compound	symmetry	theory	result
HfTi3Ge4Sb4	Pmma, no. 51	r2SCAN	D_calc 7.87 g cm⁻³; energy above the lowest-energy combination of other phases 18 meV atom⁻¹; cohesive energy per atom 4.30 eV/atom; Fermi-level density of states 0.40 per eV per atom
Ag15MgCd8AlGe7Se32	P1	HSEsol	D_calc 5.66 g cm⁻³; energy above the lowest-energy combination of other phases 7 meV atom⁻¹
KBa3Sr2Mn6O18	P63/mcm	r2SCAN	D_calc 5.63 g cm⁻³; energy above the lowest-energy combination of other phases 54 meV atom⁻¹; cohesive energy per atom 5.15 eV/atom; Fermi-level density of states 0.47 per eV per atom
CsLa3Ni8Ge8	P4/mmm	r2SCAN	D_calc 6.99 g cm⁻³; energy above the lowest-energy combination of other phases 51 meV atom⁻¹; cohesive energy per atom 4.59 eV/atom; Fermi-level density of states 0.74 per eV per atom